First-principles data

crystal; symmetry; theory; remark; enthalpy of mixing ΔH_mix from the Imm2 end members CaCuGa2Si and CaCuGa2Sn [meV per atom]
Ca3Cu3Ga6SnSi2; C2; N12; doubtful: it includes the strain energy of another functional's geometry; 8.489